First-principles data

Compound	Space group	Method	Formation energy [eV per atom]
CdMgNa2	P63/mmc, no. 194	MACE-MPA-0 (machine-learned potential)	0.0